First-principles data

clean (100)-oriented tungsten surface, one impact of a neutral 25 eV He atom, incident along the normal, on a line that passes 0.70 Å from W at the top and 1.64 Å from W 1.5 Å below the top, slab at 0 K
functional: r²SCAN molecular dynamics
remark: not checked against measurements; one trajectory, not a mean
number of target bonds broken and not re-formed: 0.00